First-principles data

r2SCAN on r2SCAN+rVV10 geometries gives a Co atom (bonded to H, 5 C and Co) of intact adsorbed dicobalt hexacarbonyl tert-butylacetylene on 0.25 ML O(fcc)/Ir(111)-(2×2) (adsorbed at an areal density of 0.98/nm²) (remark: at best metastable, as a reacted form is lower) a Co Bader charge (ground state) of 0.57 e, a Bader charge on core-ionised Co, counting the hole's positive charge of 0.41 e and an extra electrons in the adsorbate's Bader volumes with the core hole relative to the ground state (overestimate of charge transfer) of 0.91.
r2SCAN on r2SCAN+rVV10 geometries gives a surface Co atom (bonded to 7 Si, and to C of the adsorbate; 0.5 Å below the adsorbate-free surface's top heavy atom) beside reacted hexafluorobutadiene (split into C4F5 (on Co and Si) and F (on Si)) on bare CoSi2(111), ending in a Si-Co-Si trilayer (coverage 0.91 per nm²) (remark: other products may be lower) a Co Bader charge (ground state) of -0.84 e and a Bader charge on core-ionised Co, counting the hole's positive charge of -0.63 e.
r2SCAN meta-GGA predicts that vacancy-assisted cobalt migration in Mo$_{2}$N (I4$_{1}$/amd) (Mo-site substitutional–vacancy pair, vacancy also on the Mo site) has a net atomic charge of Co from Bader analysis, lowest-energy state of 0.41 e, a magnetic moment of Co in the lowest-energy state of 1.61 Bohr magnetons, a relaxation volume in the lowest-energy state of -5.0 Å^3, a shortest Co-N distance in the lowest-energy state of 2.04 Å and a shortest Co-Mo distance in the lowest-energy state of 2.61 Å.
r2SCAN on r2SCAN+rVV10 geometries predicts that a Co atom (in C7H5CoO2; bonded to 7 C) of reacted CoCp(CO)2 (inserted into a surface Si-Si bond) on F/Si(100)-(2×1) (1 ML, one F per dimer atom) (adsorbed at an areal density of 0.85/nm²) (remark: other products may be lower) has a Co Bader charge (ground state) of 0.62 e, a Bader charge on core-ionised Co, counting the hole's positive charge of 0.47 e and an extra electrons in the adsorbate's Bader volumes with the core hole relative to the ground state (overestimate of charge transfer) of 0.33.
r2SCAN on r2SCAN+rVV10 geometries predicts that a Co atom (bonded to 7 C, and to Hf of the surface) of intact adsorbed CoCp(CO)2 on HfO$_{2}$($\bar{1}$11) (monoclinic, hydroxylated, 2.3 terminal OH nm⁻² + 2.3 bridging OH nm⁻²) (adsorbed at an areal density of 0.76/nm²) (remark: a bond of the surface opens) has a Co Bader charge (ground state) of 0.47 e, a Bader charge on core-ionised Co, counting the hole's positive charge of 0.38 e and an extra electrons in the adsorbate's Bader volumes with the core hole relative to the ground state (overestimate of charge transfer) of 0.28.
r2SCAN meta-GGA gives cobalt incorporated on the nitrogen sublattice in Ti$_{2}$CN (I4$_{1}$/amd) (alloy with an ordered atomic arrangement) a Bader charge on Co of -1.16 e, a local magnetic moment on Co of 0.0 Bohr magnetons, a relaxation volume of 8.9 Å^3 and a minimum Co-Ti distance of 2.25 Å.
r2SCAN meta-GGA gives vacancy-assisted cobalt migration in TiN (Fm$\bar{3}$m) (Ti-site substitutional–vacancy pair, vacancy also on the Ti site) a net atomic charge of Co from Bader analysis, lowest-energy state of 0.95 e, a magnetic moment of Co in the lowest-energy state of 1.95 Bohr magnetons, a relaxation volume in the lowest-energy state of -3.9 Å^3 and a shortest Co-N distance in the lowest-energy state of 2.11 Å.
r2SCAN meta-GGA gives vacancy-assisted cobalt migration in WSi$_{2}$ (I4/mmm) (W-site substitutional–vacancy pair, vacancy also on the W site) a net atomic charge of Co from Bader analysis, lowest-energy state of 0.01 e, a magnetic moment of Co in the lowest-energy state of 1.40 Bohr magnetons, a relaxation volume in the lowest-energy state of -5.6 Å^3, a shortest Co-Si distance in the lowest-energy state of 2.54 Å and a shortest Co-W distance in the lowest-energy state of 3.16 Å.
r2SCAN+rVV10 gives single Co atom on freestanding pristine hexagonal bilayer SiO$_{2}$ (where the atom settles on the sheet) a Bader charge of Co of 0.16 e, a Hirshfeld-partitioned spin magnetization on Co of 2.53 Bohr magnetons, a net spin moment of 3 Bohr magnetons, a shortest Co-O distance of 2.88 Å and a shortest Co-Si distance of 3.17 Å.
r2SCAN meta-GGA gives an extra Co atom in fluorosilicate glass (SiOF) with 7% F (charge +2, mean over cells' lowest sites) (remark: the glass is a bond-switching model) a Bader charge of Co of 1.45 e and a net spin moment of 3 Bohr magnetons.
r2SCAN+rVV10 predicts that one Co atom on free-standing graphene with a six-atom hole (one ring) whose 6 rim atoms each carry one F (where it lands) has a Bader charge of Co of 0.68 e, a Hirshfeld-partitioned spin magnetization on Co of 1.30 Bohr magnetons, a net spin moment of 1 Bohr magnetons and a shortest Co-C distance of 1.81 Å.
r2SCAN meta-GGA gives cobalt incorporated on the carbon sublattice in WC (P$\bar{6}$m2) a Bader charge on Co of -0.50 e, a local magnetic moment on Co of 0.0 Bohr magnetons, a relaxation volume of 8.5 Å^3, a minimum Co-W distance of 2.22 Å and a minimum Co-C distance of 2.47 Å.